When HgIn4As4Se in R3m is calculated with GGA-PBEsol (remark: without LO-TO splitting), the highest phonon wavenumber at q = 0 (without LO–TO splitting) is 219 cm-1.